First-principles data

formula  space group  case  functional  result
AsSI  Pnma  (001) in-plane biaxial strain of +1%  rev-vdW-DF2  computed band gap 1.23 eV
Ba2ZrHfO6  Fm-3m  -  PBE  formation energy -3.37 eV per atom